At the HSE06 level, Ni2CuAl2 in P3m1 shows a calculated bandgap of 0.0 eV.